{"formula": "La2Cu2O2TeSe", "sg": "P4mm", "xc": "r2SCAN meta-GGA", "electron effective mass in the ab plane [m0]": 0.41, "electron effective mass along the c axis [m0]": 2.8}
{"formula": "barium cobalt tin oxide (BaCo2Sn2O7)", "sg": "C2/m", "xc": "r²SCAN+U shifted to the HSE06 gap", "theoretical blueshift of the absorption onset from the bandgap [eV]": 0.99, "absorption threshold for vertical transitions at α = 10 μm⁻¹ [eV]": 4.31, "absorption coefficient at 589 nm from direct transitions [per μm]": 0.00, "η_max of an ideal 0.5 μm thick solar cell (direct transitions only) [%]": 3.1}
{"formula": "palladium selenide (Pd3Se2)", "sg": "C2/c", "xc": "r2SCAN meta-GGA", "interband part of Im ε(ω) at a photon energy of 3 eV": 9.6, "interband part of Im ε(ω) at a photon energy of 5 eV": 5.1}
{"formula": "francium cerium silver telluride (Fr2CeAg2Te4)", "sg": "C2/m", "xc": "HSE06 hybrid DFT", "theoretical E_gap [eV]": 0.75}